DFT results

elementary step Rh(CH₂CHCH₂)₃* → Rh(CH₂CHCH₂)₂(CH₂CHCH)* + H* on CH₂CHCH₂-covered Rh(111) with 1.9 preadsorbed CH₂CHCH₂ per nm², supercell area of 1.57 nm² | harmonic transition-state theory on rev-vdW-DF2 (remark: this method missed its lab check on clean surfaces' barriers; the barrier may be far too high, as the path may not begin at the reactant's lowest pose; any barrier to entering the layer is left out; may be too fast, as any rise to the separated fragments isn't counted) | log10(reaction probability per collision from the gas) at 300 °C, site blocking by the layer ignored 0.0
reaction chd* → cyclo[CH2CHCHCHCHCH]* + H* on Ru(0001) precovered with 1.3 hfac per nm², 1.59 nm² cell, chd: 1,3-cyclohexadiene, hfac: hexafluoroacetylacetonate | harmonic transition-state theory on RPBE//rev-vdW-DF2 (remark: any barrier to entering the layer is left out; may be too fast, as any rise to the separated fragments isn't counted) | log10(reaction probability per collision from the gas) at 300 °C, site blocking by the layer ignored 0.0